## a-SiO₂/largely crystalline HfO₂ with a mixed AlO_x–NbO_x layer (75% Al, 25% Nb)
r²SCAN results
remark: a learned potential made the glass
threshold shift: 0.291 V
added thickness: 2.308 Å
energy per cation from its crystalline oxide: 0.300 eV

## fcc Pb(111) on orthorhombic PdSe₂(001)
r²SCAN+rVV10 results
remark: this method failed a lab check: work of separation
work of separation: 0.59 J/m²

## tetragonal TiAlN₂(001) [rock salt (100)] on cubic Fe₃O₄(100)
r²SCAN+rVV10 results
work of separation: 3.94 J/m²
shortest distance across: 1.88 Å
contact potential: -3.18 eV

## Zr5Si3 on InGaAs2(001)
r²SCAN results
interface energy: 0.03 J/m²

## La₃Sn₇–BeTe(001) interface
r²SCAN with HSE06 band edges results
remark: this method failed its lab check
electron barrier: 2.13 eV
hole barrier: 0.28 eV

## I41/a SrMoO4(112) on Pnma YF3(101)
r²SCAN+rVV10 results
work of separation: 0.96 J/m²
shortest distance across: 2.36 Å
interface dipole: -0.45 eV

## Nb₃Rh–diamond(110) interface
r²SCAN results
interface energy: 3.58 J/m²

## CuPd(110)/Pb-terminated tetragonal perovskite-type PbTiO₃(100) interface
r²SCAN+rVV10 with HSE06 band edges results
electron barrier: 1.55 eV